Calculated properties

C20H12Cl2N2Pd in P-1 by r2SCAN+rVV10 shifted to the HSE06 gap -> photon energy hν at the 1 per micron onset of direct absorption 2.86 eV, computed absorption onset energy minus bandgap 0.13 eV, photon energy hν at the 10 per micron onset of direct absorption 3.00 eV, α$_{direct}$ at λ = 589 nm 0.00 per μm, limiting efficiency of a 0.5-micrometre-thick solar cell based on the direct absorption spectrum 6.1 %
LuLi$_3$Br$_6$ in C2/c, monoclinic by r2SCAN+rVV10 shifted to the HSE06 gap -> photon energy hν at the 1 per micron onset of direct absorption 5.90 eV, computed absorption onset energy minus bandgap 0.25 eV, photon energy hν at the 10 per micron onset of direct absorption 6.13 eV, α$_{direct}$ at λ = 589 nm 0.00 per μm, limiting efficiency of a 0.5-micrometre-thick solar cell based on the direct absorption spectrum 0.0 %
C$_4$H$_8$ClF$_2$NO$_2$ in P2$_1$/c, monoclinic by r2SCAN+rVV10 -> C 2p orbital occupancy per atom 2.3, occupied C 2p band center relative to the valence band maximum -5.51 eV, H 1s orbital occupancy per atom 0.5, occupied H 1s band center relative to the valence band maximum -5.74 eV, O 2p orbital occupancy per atom 4.6, occupied O 2p band center relative to the valence band maximum -3.68 eV
LiAlC$_2$N$_4$ in Pbcn, orthorhombic by r2SCAN -> C$_{44}$ 52.9 GPa, C$_{55}$ 24.7 GPa, C$_{66}$ 22.6 GPa
NiFe$_4$Ge$_2$ in R-3m, rhombohedral by r2SCAN with spin–orbit coupling -> Ni orbital moment for magnetization along the c axis 0.010 μ_B, orbital moment μ$_L$ of Ni for spins parallel to the a axis 0.010 μ_B
In$_2$PrRbBr$_6$ in R3, rhombohedral by r2SCAN+rVV10 -> atomic volume 38 A^3/atom
C10H8N4O3S in P21 by r2SCAN+rVV10 -> electron effective mass m$_e$* along the b direction 2.4 m_0, effective mass of electrons along the crystallographic a axis 12 m_0
AcSeI in P4/nmm, tetragonal by r2SCAN+rVV10 -> hole eff. mass (ab plane) 1.3 m_0, effective mass of holes in the c direction 0.56 m_0